[r2SCAN molecular dynamics] a-SiO2 (free OH areal density 1.4 nm⁻²), one impact of a neutral 25 eV Kr atom, incident along the normal, aimed at a point 0.1 Å from the highest Si atom, on a line that passes 1.28 Å from O at the top and 1.96 Å from H 0.1 Å above the top, slab at 0 K (remark: the total energy wasn't well conserved; one trajectory, not a mean; a learned potential made the glass): kinetic energy of the atoms that stay (at the run's end, after 405 fs) = 6.78 eV, gain in potential energy (at the run's end, after 405 fs) = 9.29 eV, energy carried off by the damping that stands for the surrounding solid (at the run's end, after 405 fs) = 9.18 eV
[r2SCAN molecular dynamics] Si(100)-(2×1):Cl with one Cl per dimer Si atom, one impact of a neutral 25 eV Kr atom, incidence normal to the surface, impact site 0.1 Å from the uppermost Si atom, passing 0.75 Å from Cl sitting 1.9 Å above the top and 0.10 Å from Si sitting at the top, target at 0 K (remark: one trajectory, not a mean): kinetic energy of the atoms that stay (at the run's end, after 629 fs) = 5.09 eV, gain in potential energy (at the run's end, after 629 fs) = 9.78 eV, energy carried off by the damping that stands for the surrounding solid (at the run's end, after 629 fs) = 8.86 eV